First-principles data

Task: estimate the PBEsol on HSE06 geometries result for substitutional sulfur paired with a hydrogen interstitial in silicon (charge 0, spin 1/2, about C3v symmetry, nucleus: Si with 4 Si at 2.35 to 2.37 Å, 3.81 Å from the atom with the most spin, mean of 6 alike) (remark: the cell is far too small for this state).
Answer: spin-up minus spin-down electron count in the atom's Voronoi cell 0.015 electrons

Task: estimate the PBEsol on rescaled r2SCAN geometries result for a free-standing 0.45 nm thick (10-11) film of Ti (P63/mmc) (4 atomic layers, both faces Ti-terminated and cut 0.37 Å above the next layer, 300 K, current along [11-2-3]) (remark: not checked against measurements; very sensitive to the Fermi level).
Answer: conductance per unit width in the ballistic limit (Fermi energy shifted by -0.2 eV) 2.82 G₀/nm, conductance per unit width in the ballistic limit (Fermi energy shifted by -0.1 eV) 1.59 G₀/nm, conductance per unit width in the ballistic limit (Fermi energy shifted by +0.1 eV) 3.86 G₀/nm and conductance per unit width in the ballistic limit (Fermi energy shifted by +0.2 eV) 7.70 G₀/nm

Q: What does DFT-r2SCAN give for a Zn atom (bonded to 3 O and 1 H; to 4 O without the defect; 1.70 Å from the defect) at an O vacancy holding one H (charge -1; as H on metal; the missing O was bonded to 4 Zn; nearest metals Zn at 1.7 Å, Zn at 2.0 Å, Zn at 2.3 Å, Zn at 2.7 Å and Zn at 3.3 Å) in amorphous Ga-Zn oxide (Ga:Zn = 1:2) (remark: not checked against measurements; a learned potential made the glass; it may ionize in a larger cell; metals trap two of the electrons, and in HSE06 such forms are almost never as stable as charge +1; includes a lasting rearrangement of the glass; without the cell's charged background, about 0.2 eV higher per unit of positive charge; with the core hole its sign may differ)?
A: The initial-state ΔBE(Zn 1s) vs. the Zn mean in the defect-free film is 0.41 eV and the defect-induced initial-state shift in the Zn 1s binding energy of the same atom is 0.64 eV.

Task: estimate the RPBE on rescaled PBEsol geometries result for the (30-31) surface plane of cobalt (P63/mmc, #194) (unreconstructed stepped surface, (10-10) terraces with closely spaced top two planes, PBEsol minimum-energy edge termination with 8-fold coordinated Co as its least coordinated atom) (remark: not checked against measurements).
Answer: surface energy σ 2.1 J/m²
In the lab, Co (phase not stated) shows a mean surface energy of 2.282 J/m² (high temperature, printed temperature unit doubtful).